Calculated properties

We ran r2SCAN with a full core hole on an O atom (neighbours Ga at 1.82 Å (which has 4 O), In at 2.15 Å (6 O), In at 2.18 Å (5 O)) in InGaZnO₄ (amorphous, low density, 5.24 g/cm³) (quenched sample no. 4, free of defects, convolved with a 1 eV broadening function, energies calibrated on the observed peak of ZnO) (remark: such values missed their lab check; a learned potential made the glass) and found that its X-ray absorption onset E_onset at the O K edge (0.25 Mb criterion) is 531.89 eV, its centre of gravity of the oxygen K-edge X-ray absorption spectrum over 528–548 eV is 538.57 eV, its position of the 1st of 3 absorption peaks at the O K edge is 533.8 eV, its O K-edge photoabsorption peak location (no. 2 of 3) is 536.9 eV and its hν at O K-edge XAS peak 3 of 3 is 544.5 eV.